Computed values

compound; space group; case; theory; work function [eV]
ScNi4Si; Cccm; (101) surface, no spin; r²SCAN; 4.45
Zr6Ru6OsAl; R-3; (3-1-21) surface; r²SCAN; 3.72
LaIr2Ge2(201) surface; P4/nmm, No. 129; -; r²SCAN; 3.61
HfOs2Al2(001) surface; I4/mmm, No. 139; -; r²SCAN; 3.22